Calculated properties

[r2SCAN] Ir2InPb in P4/mmm, on the lattice of Ir2InGa (remark: doubtful): average Fermi velocity = 8.322 10⁵ m/s
[HSE06] MgZn5O6 in P-3m1, +1% uniaxial strain along [0001]: calculated E_g (direct) = 3.093 eV